Mg12Zn7Al2 (P-3, trigonal), (0001) surface; the study of adsorption in HSE06 (starting from r2SCAN's structures); adsorption energy E_ads of Cl at the HSE06 level: -1.67 eV; OH adsorption energy (HSE06): -1.50 eV; ΔE_ads(Cl) − ΔE_ads(OH) (HSE06): -0.17 eV
Al2Ti3N4 (P-3m1, trigonal), (01-13) surface; the study of adsorption in HSE06 (starting from r2SCAN's structures); adsorption energy E_ads of Cl at the HSE06 level: -1.90 eV; OH adsorption energy (HSE06): -1.32 eV; ΔE_ads(Cl) − ΔE_ads(OH) (HSE06): -0.58 eV
Mg2Zn (P-3), (0001) surface; the study of adsorption in HSE06 (starting from r2SCAN's structures); adsorption energy E_ads of Cl at the HSE06 level: -1.67 eV